Simulation summary

P substituting for Se in W2SeTe3 [P-3m1] (1 in 8) was studied in rVV10 (remark: doubtful: the moment doesn't fit the electron count, so bands are partly filled on this k-mesh), where its net spin magnetic moment per cell equals 0.556 μ_B and its maximum site-projected spin moment equals 0.099 μ_B.
Within r²SCAN, neutral antisite nickel on the silver sublattice in Ni₂AgIO₆ [No. 146] (simulation box of 40 atoms) (remark: doubtful) is found to have a net spin magnetic moment per cell of 11 μ_B and a maximum site-projected spin moment of 1.543 μ_B.
A neutral phosphorus vacancy (site 2 of 3) in Ga₄P₃Sb [No. 160] (simulation box of 32 atoms) was studied in PBEsol (remark: doubtful), where its net spin magnetic moment per cell equals 0.484 μ_B and its maximum site-projected spin moment equals 0.046 μ_B.
Within r2SCAN+D3(BJ), phosphorus at the sulfur position (next to 3 Hf) in Sn₂HfS₂Se₄ [No. 156] (1/8 substitution) (remark: doubtful: the moment doesn't fit the electron count, so bands are partly filled on this k-mesh) is found to have a net spin magnetic moment per cell of 0.556 μ_B and a maximum site-projected spin moment of 0.141 μ_B.
Vanadium at the copper position in stannite ZnCu₂GeSe₄ [No. 121] (1/8 substitution) was studied in PBEsol (remark: doubtful: the moment doesn't fit the electron count, so bands are partly filled on this k-mesh), where its net spin magnetic moment per cell equals 2.444 μ_B and its maximum site-projected spin moment equals 1.920 μ_B.
Mercury at the aluminum position in Al₂CoS₄ [No. 141] (1/8 substitution) was studied in PBEsol (remark: not the ground state; doubtful: the moment doesn't fit the electron count, so bands are partly filled on this k-mesh), where its net spin magnetic moment per cell equals 10.84 μ_B and its maximum site-projected spin moment equals 2.042 μ_B.
Hf substituting for Zn in ZnTe [F-43m] (25% Hf) was studied in BEEF-vdW (remark: doubtful: the moment doesn't fit the electron count, so bands are partly filled on this k-mesh), where its net spin magnetic moment per cell equals 1.519 μ_B and its maximum site-projected spin moment equals 0.661 μ_B.
Within r²SCAN, gallium at the boron position in MnB₂SnO₆ [No. 148] (1/8 substitution) is found to have a net spin magnetic moment per cell of 20 μ_B and a maximum site-projected spin moment of 4.473 μ_B.
Within vdW-DF-cx, sodium at the magnesium position (site 1 of 2) in Mg₂SiO₄ [No. 164] (1/12 substitution) is found to have a net spin magnetic moment per cell of 0.993 μ_B and a maximum site-projected spin moment of 0.069 μ_B.
Within r²SCAN, a neutral native hydrogen interstitial in RaHN [No. 107] (simulation box of 24 atoms) is found to have a net spin magnetic moment per cell of 1 μ_B and a maximum site-projected spin moment of 0.231 μ_B.
Pb substituting for In (site 1 of 2) in Sc4NiIn3 [P4/mmm] (1 in 12) was studied in r2SCAN+rVV10 (remark: doubtful), where its net spin magnetic moment per cell equals 4.53 μ_B.
Within PBEsol, titanium at the silver position in chalcopyrite InAgS₂ (1/8 substitution) (remark: doubtful: the moment doesn't fit the electron count, so bands are partly filled on this k-mesh) is found to have a net spin magnetic moment per cell of 1.815 μ_B and a maximum site-projected spin moment of 1.099 μ_B.
Within HSE06+D3(BJ), C substituting for S (4-fold site) in Bi2OS2 [P4/nmm] (12.5% C) (remark: doubtful) is found to have a net spin magnetic moment per cell of 2 μ_B and a maximum site-projected spin moment of 0.851 μ_B.
Iron at the antimony position in tetradymite-type Sb₂SeTe₂ [No. 166] (1/14 substitution) was studied in rVV10, where its net spin magnetic moment per cell equals 4.983 μ_B and its maximum site-projected spin moment equals 3.449 μ_B.
Silver at the platinum position in BiInPt₂Ti₂ [No. 43] (1/8 substitution) was studied in PBEsol (remark: doubtful), where its net spin magnetic moment per cell equals 0.332 μ_B and its maximum site-projected spin moment equals 0.071 μ_B.
Cadmium at the thallium position in TlGeVCl₆ [No. 149] (x_Cd = 16.7%) was studied in r²SCAN, where its net spin magnetic moment per cell equals 13 μ_B and its maximum site-projected spin moment equals 1.968 μ_B.